Task: estimate the r2SCAN meta-GGA result for ZrFe₃ [P6₃/mmc].
Answer: enthalpy of formation -0.1 eV/atom